Relaxed structures from a DFT study of Cu on Ga's site near the interface of amorphous Al2O3 on amorphous InGaZnO4

They can include metastable forms and reference structures, such as a clean host or a free molecule. Learned potentials proposed many of the starting structures, and made any amorphous part.

A periodic cell (Al52CuGa19In20O158Zn20), relaxed in r2SCAN:
270
Lattice="11 0 0 0 11 0 0 0 25.6374" pbc="T T T"
Cu 8.048 3.848 0.242
O 7.597 9.422 0.23
O 0.34 9.981 0.256
In 2.625 3.998 0.423
Zn 6.884 0.184 0.588
O 5.787 7.126 0.612
Zn 3.511 0.635 0.664
In 3.699 7.561 1.01
O 5.684 3.189 1.146
Ga 5.736 5.241 1.058
O 1.528 7.823 1.143
In 9.456 9.142 1.059
O 3.876 5.429 1.271
In 0.217 6.239 1.366
Zn 0.162 3.02 1.525
O 3.411 9.873 1.545
O 0.114 1.123 1.639
O 2.932 2.238 1.653
O 9.286 3.764 1.677
O 9.344 5.259 1.727
Zn 1.544 9.713 1.824
O 1.123 4.487 2.26
O 5.862 0.26 2.353
Ga 5.932 2.103 2.535
O 8.854 10.577 2.502
O 9.698 7.643 2.601
O 6.45 5.568 2.891
O 4.361 7.76 3.044
Ga 10.395 0.341 3.117
Zn 8.52 6.008 3.326
In 4.358 9.931 3.433
O 7.451 2.004 3.531
Ga 2.923 2.098 3.462
O 0.5 9.823 3.501
Zn 8.979 3.01 3.611
O 1.088 6.759 3.655
O 4.727 2.668 3.879
Zn 5.081 4.692 3.991
Ga 1.467 4.91 4.025
Ga 10.823 8.086 4
O 2.987 0.401 4.111
In 7.432 10.906 4.096
Zn 2.927 7.171 4.198
In 6.029 7.334 4.318
O 10.21 1.536 4.5
O 1.776 3.056 4.501
O 9.526 4.551 4.52
O 6.067 9.395 4.501
O 3.31 5.255 4.585
Zn 1.712 10.281 5.044
O 7.936 6.865 5.063
O 2.994 8.854 5.11
O 8.812 10.109 5.507
Ga 5.634 2.433 5.593
O 6.246 4.179 5.56
Zn 0.097 3.115 5.684
O 10.682 8.155 5.796
O 6.613 0.947 5.856
O 0.943 5.011 5.922
In 8.301 4.945 6.119
O 5.104 6.849 6.17
In 2.807 4.082 6.421
In 9.8 0.628 6.488
O 4.088 2.327 6.625
In 8.704 8.28 6.636
O 0.869 10.795 6.727
Zn 0.295 6.573 6.79
In 3.883 8.32 6.929
O 9.664 2.71 7.03
Zn 2.651 0.976 7.162
O 1.442 2.6 7.219
O 4.156 10.432 7.296
Zn 5.653 5.456 7.45
O 9.42 6.325 7.452
O 1.758 7.714 7.616
In 6.358 10.845 7.607
O 7.047 8.838 7.801
O 7.386 4.468 7.917
Ga 0.821 9.322 7.883
O 8.43 0.443 8.124
O 4.022 4.517 8.058
O 6.058 1.876 8.622
In 8.069 2.567 8.556
Ga 4.398 2.725 8.6
O 10.117 9.058 8.599
In 0.236 3.074 8.86
O 4.184 8.349 9.04
O 3.305 1.185 9.131
Zn 8.549 5.531 9.111
Ga 3.876 10.245 9.197
O 5.908 6.157 9.326
O 1.95 9.786 9.34
O 10.94 1.105 9.502
Zn 2.263 7.619 9.586
O 9.434 3.815 9.684
In 6.295 8.19 9.673
O 5.696 10.403 9.788
O 1.715 3.899 10.034
In 9.342 10.93 9.978
Zn 1.624 0.511 10.145
Ga 9.996 7.91 10.123
O 8.318 7.101 10.247
O 4.541 3.419 10.413
Ga 4.689 5.289 10.378
O 0.489 6.917 10.358
Zn 6.102 1.24 10.555
O 8.05 1.508 10.581
O 3.195 6.414 10.771
Ga 2.881 2.994 11.23
O 9.775 9.379 11.283
In 1.204 5.326 11.609
O 2.171 1.384 11.721
In 9.177 2.826 11.759
O 3.364 9.356 11.834
O 5.43 5.93 12.049
Zn 7.519 6.279 11.983
Ga 4.216 7.512 11.982
O 5.881 8.493 11.951
O 5.197 1.215 12.23
O 10.957 3.657 12.249
O 8.101 4.524 12.383
Zn 4.968 10.324 12.411
O 2.835 4.235 12.555
O 10.106 1.044 12.753
Ga 0.925 1.235 13.058
Ga 9.788 8.937 13.083
O 8.29 7.754 13.197
Ga 2.271 9.102 13.329
Zn 4.348 4.894 13.448
O 0.529 8.256 13.401
O 3.246 7.337 13.506
O 0.57 5.595 13.634
Ga 5.911 2.02 13.687
O 7.769 2.161 13.734
Ga 6.679 8.429 13.765
O 1.503 10.722 13.93
O 5.864 3.822 14.019
Al 0.055 3.972 14.046
Al 7.737 4.045 14.044
O 6.226 10.181 14.06
O 0.993 2.5 14.335
Al 0.632 6.966 14.64
O 9.472 9.925 14.575
In 9.289 1.057 14.785
O 9.427 3.771 14.82
O 7.458 5.566 15.017
O 3.102 9.213 15.105
O 5.729 7.589 15.21
O 4.121 5.677 15.346
Al 3.636 7.488 15.323
O 5.304 1.433 15.374
O 10.187 7.215 15.593
O 1.963 6.756 15.729
Al 1.929 10.404 15.68
Al 6.165 10.91 15.67
O 3.061 3.383 15.838
Al 5.824 5.657 15.823
Al 8.627 6.466 16.048
Al 9.809 8.954 16.03
Al 1.396 2.498 16.086
O 0.65 4.247 16.087
Al 2.438 5.032 16.077
O 7.812 0.276 16.213
O 2.229 0.974 16.315
O 8.174 8.229 16.342
Al 4.578 2.733 16.426
O 0.433 9.637 16.39
O 10.524 1.851 16.458
Al 9.815 3.553 16.657
O 5.739 4.071 16.78
O 5.509 9.725 16.784
Al 6.501 8.197 16.919
O 8.068 2.76 17.205
O 8.917 5.111 17.173
O 3.949 7.634 17.276
O 6.658 6.363 17.35
Al 7.288 4.271 17.613
O 2.689 10.116 17.679
Al 7.879 1.113 17.772
O 2.507 5.196 17.844
Al 4.165 9.283 17.832
O 4.263 1.89 17.929
O 1.516 2.559 18.063
Al 0.949 9.546 18.11
Al 2.6 1.013 18.154
Al 2.729 6.854 18.334
O 10.287 3.483 18.508
O 6.465 0.488 18.638
Al 1.149 4.287 18.633
O 1.354 7.904 18.57
O 10.177 9.059 18.614
Al 10.865 1.77 18.653
O 6.757 8.47 18.692
O 0.846 0.191 18.832
O 9.304 0.787 18.756
O 0.098 5.707 18.919
Al 7.2 6.761 19.129
O 7.486 4.65 19.328
Al 9.45 5.001 19.261
Al 10.679 7.399 19.307
O 8.927 6.78 19.353
Al 5.071 1.435 19.466
O 4.543 9.282 19.599
Al 9.453 10.283 19.674
Al 6.367 9.912 19.783
O 3.306 0.796 19.882
O 3.473 6.712 19.932
O 1.902 4.23 20.309
O 5.936 6.314 20.286
O 5.941 2.719 20.435
O 0.429 1.916 20.463
O 7.967 10.153 20.52
Al 0.952 0.192 20.728
Al 6.114 4.548 20.731
Al 4.859 7.706 20.715
O 1.995 9.713 20.819
O 5.514 0.255 20.861
O 9.765 4.676 21.023
Al 2.965 5.452 21.043
O 0.077 7.426 21.037
Al 3.716 10.348 20.968
O 10.412 10.374 21.101
O 6.234 8.677 21.414
Al 1.336 2.997 21.46
O 4.379 4.525 21.604
Al 6.535 1.515 21.797
Al 1.631 8.162 21.768
Al 0.123 5.742 21.881
O 3.646 8.348 21.944
O 8.203 2.131 22.148
O 1.908 6.337 22.134
Al 7.583 9.542 22.138
Al 8.734 3.888 22.213
O 7.173 4.764 22.219
O 2.735 2.371 22.394
O 0.991 0.434 22.542
O 0.668 4.067 22.642
O 3.83 10.876 22.787
Al 4.146 3.299 22.86
Al 10.584 10.227 22.88
O 9.061 9.024 23.012
O 6.909 10.992 22.984
O 5.605 2.327 23.102
Al 2.459 0.85 23.299
O 10.121 5.953 23.334
O 0.749 8.845 23.293
O 5.077 6.488 23.424
Al 6.582 5.711 23.617
Al 4.168 7.927 23.563
Al 9.383 7.436 23.834
Al 5.312 10.785 23.76
Al 8.71 1.735 23.874
O 9.31 3.482 23.881
O 9.97 0.495 24.172
Al 10.968 4.167 24.246
O 7.658 7.057 24.177
O 5.391 9.077 24.261
O 4.008 3.407 24.616
O 2.863 8.05 24.716
O 2.1 0.666 24.972
Al 5.726 2.64 24.984
O 6.49 4.542 24.956
Al 1.087 8.435 25.024
O 5.15 0.789 25.224
O 7.494 1.81 25.175
O 0.419 2.681 25.241
Al 6.628 8.158 25.151
O 0.987 5.188 25.318
Al 0.366 0.84 25.432
O 10.305 7.693 25.351

A periodic cell (Al52CuGa19In20O158Zn20, charge -1, net moment 1 μB), relaxed in r2SCAN:
270
Lattice="11 0 0 0 11 0 0 0 25.6374" pbc="T T T"
Cu 8.385 3.486 0.222
O 7.565 9.454 0.291
O 0.325 10.056 0.298
In 2.438 3.921 0.425
O 5.596 7.101 0.374
Zn 6.834 0.221 0.653
Zn 3.503 0.675 0.66
Ga 5.546 5.186 0.931
O 9.413 4.903 1.031
In 3.59 7.519 1.04
O 5.578 3.217 1.135
O 1.462 7.836 1.124
In 9.444 9.177 1.104
O 3.72 5.396 1.238
In 0.069 6.248 1.279
Zn 10.666 3.21 1.504
O 10.911 1.28 1.619
O 2.835 2.214 1.637
O 3.439 9.906 1.551
Zn 1.571 9.702 1.828
O 8.131 2.938 2.04
O 0.921 4.489 2.247
O 6.037 0.44 2.418
Ga 6.321 2.303 2.55
O 9.758 7.589 2.475
Zn 8.294 5.061 2.642
O 8.846 10.561 2.612
O 6.377 5.528 2.722
O 4.364 7.721 3.011
Ga 10.426 0.329 3.092
Ga 3.02 2.106 3.429
In 4.37 9.94 3.442
O 0.507 9.81 3.476
O 1.121 6.767 3.683
O 4.787 2.7 3.792
Zn 9.006 2.724 3.834
Zn 5.021 4.672 3.938
Ga 10.776 8.018 3.944
Ga 1.424 4.904 3.977
O 3.004 0.411 4.112
O 7.272 2.071 4.218
Zn 2.945 7.183 4.225
In 6.084 7.27 4.247
In 7.387 10.889 4.212
O 9.351 4.552 4.258
O 6.093 9.315 4.351
O 1.839 3.058 4.463
O 10.322 1.447 4.558
O 3.278 5.264 4.551
Zn 1.71 10.268 5.024
O 3.037 8.884 5.095
O 7.888 6.962 5.166
Ga 5.745 2.39 5.487
O 6.164 4.262 5.55
O 8.784 10.125 5.594
Zn 0.259 2.971 5.711
O 10.671 8.158 5.742
O 6.265 0.683 5.927
O 0.901 4.949 5.886
In 8.29 5.059 5.952
O 5.074 6.864 6.123
In 2.858 4.09 6.364
In 9.868 0.56 6.559
O 4.161 2.374 6.598
In 8.695 8.275 6.648
Zn 0.315 6.574 6.707
O 0.901 10.766 6.738
In 3.897 8.322 6.931
O 9.777 2.645 7.028
Zn 2.773 0.969 7.135
O 1.546 2.572 7.235
Zn 5.669 5.415 7.345
O 9.47 6.332 7.424
O 4.071 10.404 7.375
O 1.771 7.715 7.605
In 6.341 10.833 7.743
O 7.467 4.461 7.786
O 7.085 8.854 7.902
Ga 0.854 9.322 7.912
O 8.43 0.465 8.145
O 4.018 4.551 8.06
In 8.101 2.585 8.5
Ga 4.415 2.745 8.556
O 10.14 9.073 8.616
O 6.088 1.915 8.651
In 0.266 3.066 8.833
Zn 8.568 5.532 9.025
O 4.201 8.332 9.071
O 3.327 1.21 9.175
O 5.955 6.114 9.267
Ga 3.849 10.226 9.267
O 1.94 9.774 9.404
O 10.943 1.107 9.516
Zn 2.274 7.601 9.572
O 9.441 3.805 9.653
In 6.302 8.141 9.696
O 5.659 10.431 9.865
O 1.739 3.896 10.017
In 9.342 10.925 9.982
Ga 10.009 7.905 10.122
Zn 1.631 0.538 10.159
O 8.35 7.062 10.244
Ga 4.707 5.289 10.319
O 4.572 3.421 10.395
O 0.512 6.93 10.372
Zn 6.085 1.327 10.569
O 8.052 1.49 10.605
O 3.213 6.408 10.766
Ga 2.916 2.984 11.201
O 9.777 9.374 11.294
In 1.265 5.34 11.586
In 9.177 2.83 11.717
O 2.171 1.403 11.75
O 5.902 8.488 11.95
O 3.388 9.367 11.854
O 5.45 5.933 12.008
Zn 7.536 6.263 11.967
Ga 4.229 7.513 11.982
O 10.957 3.691 12.16
O 5.209 1.247 12.259
O 8.132 4.52 12.403
Zn 5.022 10.341 12.365
O 2.866 4.229 12.531
O 10.141 1.121 12.82
Ga 0.967 1.281 13.127
Ga 9.803 8.917 13.087
O 8.301 7.741 13.198
Zn 4.356 4.922 13.443
O 0.555 8.258 13.414
Ga 2.292 9.127 13.351
O 3.276 7.336 13.515
O 0.613 5.581 13.646
Ga 5.918 2.053 13.714
O 7.779 2.188 13.803
Ga 6.693 8.43 13.767
Al 0.008 3.978 13.908
O 5.874 3.857 14.023
O 6.253 10.19 14.047
O 1.512 10.747 13.973
Al 7.76 4.06 14.066
O 1.021 2.62 14.363
Al 0.656 6.959 14.646
O 9.487 9.917 14.573
In 9.291 1.049 14.815
O 9.482 3.851 14.832
O 7.463 5.573 15.035
O 3.103 9.217 15.117
O 5.741 7.602 15.212
Al 3.651 7.498 15.345
O 5.305 1.446 15.391
O 4.138 5.691 15.375
O 10.197 7.205 15.584
O 1.978 6.76 15.739
Al 1.94 10.408 15.732
Al 6.171 10.918 15.658
Al 5.836 5.656 15.848
O 3.064 3.412 15.897
Al 9.821 8.945 16.026
Al 1.393 2.536 16.135
Al 8.64 6.463 16.06
O 7.815 0.257 16.223
Al 2.483 5.071 16.166
O 2.217 1.001 16.328
O 10.532 1.874 16.433
O 0.694 4.273 16.403
O 8.187 8.223 16.351
O 0.435 9.622 16.421
Al 4.572 2.728 16.463
Al 9.839 3.571 16.68
O 5.742 4.065 16.802
O 5.51 9.742 16.764
Al 6.499 8.216 16.918
O 8.073 2.744 17.171
O 8.902 5.109 17.188
O 3.975 7.665 17.313
O 6.645 6.38 17.368
Al 7.298 4.24 17.626
O 2.678 10.124 17.658
Al 7.867 1.109 17.779
O 2.591 5.254 17.931
Al 4.183 9.328 17.851
O 4.243 1.875 17.954
O 1.508 2.543 18.126
Al 0.962 9.53 18.149
Al 2.578 1.016 18.188
O 10.241 3.467 18.543
Al 1.118 4.327 18.521
Al 2.832 6.897 18.463
O 1.398 7.896 18.637
O 10.193 9.045 18.645
O 6.454 0.513 18.657
O 9.302 0.775 18.745
Al 10.855 1.78 18.703
O 6.766 8.508 18.682
O 0.837 0.19 18.848
O 0.056 5.718 18.888
Al 7.185 6.818 19.122
O 7.496 4.586 19.337
Al 9.422 4.998 19.27
Al 10.671 7.39 19.319
O 8.903 6.783 19.364
Al 5.04 1.407 19.492
O 4.542 9.414 19.573
Al 9.442 10.279 19.675
Al 6.323 9.9 19.807
O 3.281 0.795 19.926
O 3.546 6.729 20.078
O 1.818 4.271 20.306
O 6.002 6.292 20.312
O 5.899 2.735 20.427
O 0.375 1.908 20.497
O 7.95 10.166 20.511
Al 0.931 0.196 20.741
Al 6.135 4.532 20.712
O 1.933 9.701 20.792
O 5.541 0.283 20.919
O 9.734 4.714 21.038
Al 3.678 10.283 20.98
Al 2.92 5.428 21.069
O 0.042 7.423 21.057
Al 4.958 7.489 21.148
O 10.377 10.394 21.118
O 6.249 8.715 21.445
Al 1.266 3.032 21.45
O 4.354 4.516 21.627
Al 6.527 1.581 21.755
Al 1.599 8.176 21.773
Al 0.09 5.755 21.889
O 3.614 8.502 21.97
O 8.189 2.212 22.096
Al 7.598 9.601 22.143
O 7.136 4.788 22.234
O 1.883 6.353 22.159
Al 8.715 3.962 22.259
O 2.663 2.396 22.376
O 0.981 0.417 22.55
O 0.579 4.073 22.656
O 3.817 10.936 22.813
Al 4.094 3.273 22.855
Al 10.578 10.245 22.893
O 7.024 0.097 23.031
O 5.101 6.732 22.98
O 9.047 9.049 23.02
O 5.554 2.284 23.103
Al 2.427 0.885 23.308
O 10.043 5.948 23.341
O 0.735 8.864 23.296
Al 6.487 5.787 23.568
Al 4.145 8.111 23.596
Al 5.34 10.935 23.728
Al 8.606 1.654 23.776
Al 9.325 7.458 23.834
O 9.223 3.493 23.953
O 9.944 0.537 24.162
O 7.585 7.109 24.162
O 5.423 9.2 24.231
Al 10.907 4.272 24.27
O 3.912 3.396 24.602
O 2.849 8.117 24.731
O 6.317 4.607 24.875
O 2.052 0.756 24.983
Al 5.65 2.724 25.003
Al 1.047 8.475 25.032
O 7.471 1.92 25.145
O 1.005 5.297 25.246
Al 6.596 8.233 25.162
O 5.167 0.837 25.251
O 0.379 2.8 25.29
O 10.264 7.776 25.307
Al 0.325 0.938 25.477

A periodic cell (Al52CuGa19In20O158Zn20, charge -1, net moment 1 μB), relaxed in r2SCAN:
270
Lattice="11 0 0 0 11 0 0 0 25.6374" pbc="T T T"
O 7.605 9.501 0.237
O 0.302 9.959 0.207
Cu 8.115 3.671 0.434
In 2.639 4.03 0.42
O 5.691 7.19 0.474
Zn 6.946 0.299 0.641
Zn 3.55 0.677 0.652
O 5.818 3.269 1.148
Ga 5.978 5.359 1.058
In 3.645 7.506 1.066
In 9.443 9.152 1.07
O 8.044 5.399 1.159
O 1.487 7.835 1.151
O 3.95 5.404 1.268
In 0.088 6.286 1.321
Zn 0.021 2.966 1.532
O 3.006 2.308 1.634
O 3.373 9.942 1.553
O 0.428 1.005 1.7
O 9.156 2.747 1.714
Zn 1.501 9.803 1.819
O 0.79 4.552 2.296
O 5.883 0.354 2.375
O 9.661 7.529 2.526
O 8.805 10.637 2.484
Ga 5.846 2.197 2.568
O 6.236 5.713 3.021
Zn 8.324 5.816 3.011
Ga 10.366 0.404 3.055
O 4.264 7.816 3.068
Ga 2.829 2.102 3.429
In 4.274 9.973 3.446
O 0.382 9.791 3.478
Zn 8.877 2.958 3.563
O 1.02 6.792 3.699
O 7.16 2.182 3.87
O 4.591 2.728 3.876
Zn 4.888 4.745 3.969
Ga 1.277 4.939 4.046
Ga 10.706 8.061 3.991
O 2.879 0.423 4.128
In 7.362 10.98 4.13
Zn 2.844 7.21 4.235
O 9.305 4.654 4.315
O 1.66 3.072 4.426
In 5.974 7.4 4.353
O 10.129 1.512 4.507
O 5.984 9.467 4.495
O 3.14 5.283 4.607
Zn 1.585 10.258 5.018
O 7.886 6.984 5.066
O 2.926 8.895 5.143
Ga 5.703 2.477 5.5
O 8.737 10.1 5.482
O 6.1 4.292 5.58
Zn 0.118 2.977 5.694
O 10.629 8.173 5.793
O 0.802 4.949 5.945
O 6.573 0.944 5.955
In 8.204 5.071 5.997
O 5.018 6.887 6.176
In 2.77 4.08 6.396
In 9.751 0.576 6.478
O 4.122 2.36 6.597
In 8.639 8.292 6.626
O 0.81 10.786 6.734
Zn 0.24 6.578 6.771
In 3.816 8.343 6.951
Zn 2.712 0.97 7.119
O 9.713 2.642 7.05
O 1.476 2.557 7.205
O 4.107 10.444 7.331
Zn 5.601 5.422 7.384
O 9.37 6.354 7.433
O 1.707 7.718 7.631
In 6.315 10.858 7.67
O 7.399 4.454 7.825
O 7.017 8.861 7.839
Ga 0.788 9.335 7.9
O 8.411 0.433 8.137
O 3.961 4.537 8.058
In 8.063 2.568 8.507
Ga 4.387 2.74 8.559
O 10.09 9.074 8.631
O 6.052 1.898 8.656
In 0.229 3.059 8.832
Zn 8.512 5.526 9.053
O 4.154 8.366 9.064
O 3.292 1.207 9.153
Ga 3.842 10.263 9.238
O 5.897 6.143 9.272
O 1.917 9.8 9.363
O 10.916 1.135 9.588
Zn 2.239 7.645 9.6
O 9.409 3.811 9.65
In 6.267 8.173 9.676
O 5.657 10.423 9.832
O 1.717 3.893 10.004
In 9.329 10.911 9.968
Ga 9.971 7.902 10.134
Zn 1.609 0.534 10.173
O 8.302 7.078 10.241
Ga 4.68 5.294 10.345
O 4.55 3.426 10.388
O 0.479 6.932 10.372
Zn 6.084 1.293 10.567
O 8.043 1.485 10.594
O 3.192 6.429 10.768
Ga 2.893 2.991 11.198
O 9.769 9.375 11.302
In 1.252 5.345 11.578
In 9.18 2.816 11.714
O 2.187 1.397 11.752
O 5.894 8.492 11.95
O 3.376 9.368 11.854
O 5.439 5.931 12.015
Zn 7.522 6.262 11.973
Ga 4.225 7.516 11.986
O 10.96 3.686 12.152
O 5.214 1.236 12.258
O 8.14 4.521 12.393
Zn 5.005 10.336 12.391
O 2.867 4.245 12.516
O 10.156 1.118 12.822
Ga 0.98 1.272 13.13
Ga 9.812 8.912 13.093
O 8.306 7.739 13.195
O 0.566 8.25 13.411
Ga 2.296 9.121 13.359
Zn 4.358 4.908 13.454
O 3.282 7.335 13.521
O 0.617 5.577 13.639
Ga 5.936 2.044 13.708
O 7.796 2.183 13.785
Ga 6.702 8.43 13.766
Al 0.025 3.969 13.9
O 5.888 3.849 14.013
O 6.264 10.189 14.048
O 1.527 10.743 13.98
Al 7.776 4.055 14.058
O 1.054 2.621 14.351
Al 0.674 6.95 14.644
O 9.511 9.913 14.577
In 9.31 1.047 14.813
O 9.5 3.834 14.822
O 7.486 5.568 15.026
O 3.127 9.215 15.115
O 5.763 7.597 15.212
Al 3.672 7.495 15.348
O 5.333 1.442 15.389
O 4.164 5.687 15.371
O 10.22 7.201 15.585
O 2 6.751 15.734
Al 1.969 10.406 15.737
Al 6.197 10.915 15.663
Al 5.863 5.655 15.847
O 3.097 3.407 15.887
Al 9.849 8.942 16.031
Al 1.424 2.528 16.125
Al 8.661 6.458 16.058
O 7.844 0.251 16.218
Al 2.508 5.063 16.159
O 2.257 1 16.324
O 8.213 8.221 16.347
O 10.566 1.864 16.418
O 0.726 4.263 16.392
O 0.463 9.62 16.421
Al 4.606 2.727 16.46
Al 9.871 3.559 16.674
O 5.779 4.062 16.795
O 5.539 9.733 16.765
Al 6.53 8.21 16.92
O 8.109 2.732 17.163
O 8.936 5.098 17.175
O 4.004 7.657 17.306
O 6.685 6.374 17.363
Al 7.338 4.23 17.618
O 2.71 10.12 17.654
Al 7.907 1.099 17.778
O 2.627 5.245 17.921
Al 4.211 9.319 17.85
O 4.287 1.876 17.954
O 1.543 2.534 18.123
Al 0.995 9.525 18.148
Al 2.621 1.014 18.187
O 10.277 3.453 18.534
Al 1.157 4.318 18.515
Al 2.866 6.886 18.459
O 6.495 0.496 18.645
O 1.436 7.891 18.626
O 10.225 9.034 18.641
O 9.342 0.764 18.747
Al 10.894 1.77 18.713
O 6.809 8.496 18.681
O 0.872 0.181 18.854
O 0.094 5.709 18.862
Al 7.227 6.806 19.124
O 7.547 4.57 19.329
Al 9.47 4.982 19.272
Al 10.714 7.377 19.311
O 8.945 6.765 19.375
Al 5.093 1.399 19.49
O 4.579 9.392 19.569
Al 9.478 10.265 19.68
Al 6.362 9.884 19.806
O 3.325 0.79 19.917
O 3.582 6.718 20.072
O 1.867 4.263 20.292
O 6.036 6.266 20.301
O 5.966 2.707 20.434
O 0.42 1.898 20.506
O 7.987 10.153 20.518
Al 0.968 0.18 20.748
Al 6.192 4.505 20.702
O 1.985 9.698 20.797
O 5.577 0.263 20.899
O 9.826 4.671 21.027
O 0.112 7.406 21.038
Al 3.734 10.281 20.972
Al 2.967 5.416 21.067
Al 4.997 7.469 21.142
O 10.419 10.371 21.12
Al 1.329 3.024 21.439
O 6.292 8.683 21.435
O 4.399 4.494 21.611
Al 6.588 1.533 21.782
Al 1.653 8.164 21.768
Al 0.15 5.751 21.899
O 3.652 8.478 21.974
O 8.239 2.183 22.144
Al 7.629 9.578 22.149
Al 8.786 3.943 22.246
O 7.212 4.78 22.202
O 1.944 6.346 22.167
O 2.717 2.365 22.367
O 1.015 0.397 22.559
O 0.711 4.085 22.669
Al 4.15 3.248 22.834
O 3.87 10.918 22.796
Al 10.609 10.223 22.901
O 7.002 0.039 23.016
O 5.139 6.699 22.982
O 9.088 9.041 23.038
O 5.606 2.277 23.096
Al 2.479 0.851 23.29
O 10.074 5.964 23.297
O 0.771 8.826 23.299
Al 6.547 5.764 23.537
Al 4.17 8.066 23.596
Al 9.346 7.432 23.831
Al 5.365 10.911 23.754
Al 8.741 1.752 23.852
O 9.367 3.485 23.901
O 7.596 7.125 24.125
O 9.999 0.525 24.181
Al 0.016 4.115 24.272
O 5.41 9.178 24.254
O 3.976 3.386 24.586
O 2.878 8.017 24.743
O 6.391 4.568 24.823
O 2.142 0.628 24.963
Al 5.734 2.751 24.971
Al 1.091 8.428 25.03
Al 6.639 8.256 25.147
O 7.54 1.947 25.164
O 5.219 0.864 25.259
O 0.509 2.669 25.271
O 0.954 5.209 25.34
Al 0.428 0.826 25.447
O 10.273 7.671 25.352
